crystal	case	functional	remark	thermochemical threshold at 0 K [eV]
dissociation of gas-phase C2H5I on electron capture into neutral H and a loose fragment complex of overall formula CH2ICH2⁻	parent molecule: iodoethane	ωB97M-V//ωB97X-D3(BJ)	not checked against measurements	0.74